Computed values

[r²SCAN] ZrRu3C (No. 221): dω_max/dP = 5.1 cm-1/GPa, Grüneisen parameter of the highest-frequency mode = 2.77, γ_min for phonon modes with ω ≥ 50 cm-1 = 1.6, B = 276 GPa
[r2SCAN+U] NiSnO3 (No. 161): dω_max/dP = 4.5 cm-1/GPa, Grüneisen parameter of the highest-frequency mode = 1.28, γ_min for phonon modes with ω ≥ 50 cm-1 = 0.64, B = 194 GPa
[r²SCAN] Ca4RuO6 (R-3c): dω_max/dP = 4.9 cm-1/GPa, Grüneisen parameter of the highest-frequency mode = 0.89, γ_min for phonon modes with ω ≥ 50 cm-1 = 0.75, B = 117 GPa
[r²SCAN] pyrochlore Nd2Pt2O7: dω_max/dP = 5.5 cm-1/GPa, Grüneisen parameter of the highest-frequency mode = 1.75, γ_min for phonon modes with ω ≥ 50 cm-1 = 0.4, B = 202 GPa
[r2SCAN+U+rVV10] MoO(PO4) (No. 85): dω_max/dP = -0.1 cm-1/GPa, Grüneisen parameter of the highest-frequency mode = 0.00, γ_min for phonon modes with ω ≥ 50 cm-1 = -0.59, B = 59 GPa
[r²SCAN] Y2PtSi3 (No. 191): dω_max/dP = 6.4 cm-1/GPa, Grüneisen parameter of the highest-frequency mode = 1.46, γ_min for phonon modes with ω ≥ 50 cm-1 = 0.8, B = 111 GPa
[r²SCAN] HgB4O7 (Pmn21): dω_max/dP = 4.2 cm-1/GPa, Grüneisen parameter of the highest-frequency mode = 0.47, γ_min for phonon modes with ω ≥ 50 cm-1 = 0.06, B = 143 GPa
[r2SCAN+rVV10] HgCdAsBr (No. 51): dω_max/dP = 3.7 cm-1/GPa, Grüneisen parameter of the highest-frequency mode = 0.34, γ_min for phonon modes with ω ≥ 50 cm-1 = -0.2, B = 23 GPa
[r²SCAN] CrRhAs (No. 189): dω_max/dP = 3.3 cm-1/GPa, Grüneisen parameter of the highest-frequency mode = 2.04, γ_min for phonon modes with ω ≥ 50 cm-1 = 1.1, B = 159 GPa
[r²SCAN] CsAsF4 (P21): dω_max/dP = 3.4 cm-1/GPa, Grüneisen parameter of the highest-frequency mode = 0.07, γ_min for phonon modes with ω ≥ 50 cm-1 = -0.15, B = 14 GPa
[r²SCAN] Sr4Hf3O10 (I4/mmm): dω_max/dP = 7.3 cm-1/GPa, Grüneisen parameter of the highest-frequency mode = 1.44, γ_min for phonon modes with ω ≥ 50 cm-1 = -1.76, B = 153 GPa
[r²SCAN] Ta2C (No. 60): dω_max/dP = 3.6 cm-1/GPa, Grüneisen parameter of the highest-frequency mode = 1.40, γ_min for phonon modes with ω ≥ 50 cm-1 = 0.6, B = 281 GPa
[r2SCAN+rVV10] BaBi2O4 (No. 12): dω_max/dP = -0.1 cm-1/GPa, Grüneisen parameter of the highest-frequency mode = 0.00, γ_min for phonon modes with ω ≥ 50 cm-1 = -0.5, B = 25 GPa
[r²SCAN] YAB (YAl3(BO3)4): dω_max/dP = 4.8 cm-1/GPa, Grüneisen parameter of the highest-frequency mode = 0.69, γ_min for phonon modes with ω ≥ 50 cm-1 = -5.0, B = 196 GPa
[r²SCAN] Co3Pt5 (No. 65): dω_max/dP = 2.2 cm-1/GPa, Grüneisen parameter of the highest-frequency mode = 2.20, γ_min for phonon modes with ω ≥ 50 cm-1 = 1.1, B = 223 GPa
[r²SCAN] NaZn(CO3)(OH) (No. 7): dω_max/dP = -8.8 cm-1/GPa, Grüneisen parameter of the highest-frequency mode = -0.15, γ_min for phonon modes with ω ≥ 50 cm-1 = -0.2, B = 58 GPa
[r²SCAN] TbPd2Ge2 (No. 139): dω_max/dP = 4.7 cm-1/GPa, Grüneisen parameter of the highest-frequency mode = 2.17, γ_min for phonon modes with ω ≥ 50 cm-1 = 1.81, B = 123 GPa
[r2SCAN+U] Ba2FeInO5 (No. 74): dω_max/dP = 5.9 cm-1/GPa, Grüneisen parameter of the highest-frequency mode = 0.83, γ_min for phonon modes with ω ≥ 50 cm-1 = -0.31, B = 107 GPa
[r²SCAN] LaRhSi2 (No. 63): dω_max/dP = 5.4 cm-1/GPa, Grüneisen parameter of the highest-frequency mode = 1.77, γ_min for phonon modes with ω ≥ 50 cm-1 = -0.6, B = 120 GPa
[r²SCAN] AlTa2O6 (No. 136): dω_max/dP = 4.7 cm-1/GPa, Grüneisen parameter of the highest-frequency mode = 1.44, γ_min for phonon modes with ω ≥ 50 cm-1 = -5.0, B = 258 GPa
[r2SCAN+U] ZnCoF6 (No. 148): dω_max/dP = 4.7 cm-1/GPa, Grüneisen parameter of the highest-frequency mode = 0.30, γ_min for phonon modes with ω ≥ 50 cm-1 = -0.09, B = 40 GPa
[r²SCAN] LiGaGe-type LiZnSb: dω_max/dP = 5.7 cm-1/GPa, Grüneisen parameter of the highest-frequency mode = 1.12, γ_min for phonon modes with ω ≥ 50 cm-1 = 0.5, B = 51 GPa
[r²SCAN] CaPtGa2 (No. 63): dω_max/dP = 6.0 cm-1/GPa, Grüneisen parameter of the highest-frequency mode = 1.60, B = 61 GPa
[r²SCAN] SmScSi (No. 139): dω_max/dP = 5.9 cm-1/GPa, Grüneisen parameter of the highest-frequency mode = 1.64, γ_min for phonon modes with ω ≥ 50 cm-1 = 0.7, B = 74 GPa